First-principles data

Within r²SCAN on r²SCAN+rVV10 geometries, reacted SiHCl3 (split into Cl2HSi (on O and Ti) and Cl (on Ti)) on clean (101)-oriented anatase-type TiO<sub>2</sub> surface (adsorbate coverage of 0.86 per nm²) (remark: other products may be lower) is found to have an adsorbate-induced vacuum level shift relative to the adsorbate-free surface of 0.11 eV.
Within r²SCAN on r²SCAN+rVV10 geometries, the adsorbed product of the step O-H* + O-Zr(NMe2)3* → (O)2Zr(NMe2)2* + HNMe2 (earlier: Zr(NMe2)4 binds at O-H and loses NMe2 as HNMe2) on a-InGaZnO<sub>4</sub> (6.9 OH/nm²) (adsorbate coverage of 0.86 per nm²) (remark: one small patch, and a learned potential made the glass; the surface is metastable, as it has a lower form; the product may have lower forms) is found to have an adsorbate-induced vacuum level shift relative to the adsorbate-free surface of -0.17 eV.
Within r²SCAN on r²SCAN+rVV10 geometries, reacted acetylacetone (enol) (split into C5H7O2 (with no bond to the surface) and H (on N)) on GaN(10-10) with 1 ML of NH<sub>2</sub> on Ga and 1 ML of H on N (1 ML = one per top-layer atom of that element) (adsorbate coverage of 1.01 per nm²) (remark: other products may be lower) is found to have an adsorbate-induced vacuum level shift relative to the adsorbate-free surface of -0.07 eV.
Within r²SCAN on r²SCAN+rVV10 geometries, intact adsorbed N2H4 on bare monoclinic HfO2(001) (coverage 0.95 per nm²) (remark: the surface is metastable, as it has a lower form) is found to have an adsorbate-induced vacuum level shift relative to the adsorbate-free surface of -1.27 eV.
Intact adsorbed SiMe4 on bare (0001)-oriented β-Si<sub>3</sub>N<sub>4</sub> surface (adsorbate coverage of 0.67 per nm²) was studied in r²SCAN on r²SCAN+rVV10 geometries (remark: the surface is metastable, as it has a lower form; at best metastable, as a reacted form is lower), where its adsorbate-induced vacuum level shift relative to the adsorbate-free surface equals -0.99 eV.
Within r²SCAN on r²SCAN+rVV10 geometries, reacted GaEt3 (split into C4H10Ga (on O) and C2H5 (on Zn)) on hydroxylated wurtzite ZnO(0001), with 5.6 bridging OH per nm² (coverage 0.92 per nm²) (remark: the slab has an unscreened polarization field; other products may be lower) is found to have an adsorbate-induced vacuum level shift relative to the adsorbate-free surface of 1.44 eV.
Intact adsorbed SiH2 on silanol-terminated α-quartz SiO<sub>2</sub>(0001) slab (geminal SiOH: 9.7 nm⁻²) (adsorbate coverage of 0.70 per nm²) was studied in r²SCAN on r²SCAN+rVV10 geometries, where its adsorbate-induced vacuum level shift relative to the adsorbate-free surface equals 0.27 eV.
Within r²SCAN on r²SCAN+rVV10 geometries, intact adsorbed (3-aminopropyl)triethoxysilane on a-Al<sub>2</sub>O<sub>3</sub> (7.2 OH/nm²) (adsorbate coverage of 0.45 per nm²) (remark: one small patch, and a learned potential made the glass; the surface is metastable, as it has a lower form) is found to have an adsorbate-induced vacuum level shift relative to the adsorbate-free surface of -0.53 eV.
Reacted B2H6 (rearranged) on bare h-La<sub>2</sub>O<sub>3</sub>(0001) (adsorbate coverage of 0.83 per nm²) was studied in r²SCAN on r²SCAN+rVV10 geometries (remark: other products may be lower), where its adsorbate-induced vacuum level shift relative to the adsorbate-free surface equals 0.76 eV.
Intact adsorbed AlEt3 on Si(100)-(2×1) with one NH<sub>2</sub> and one H coadsorbed on each dimer in a non-alternating arrangement along the row (adsorbate coverage of 0.85 per nm²) was studied in r²SCAN on r²SCAN+rVV10 geometries, where its adsorbate-induced vacuum level shift relative to the adsorbate-free surface equals 0.70 eV.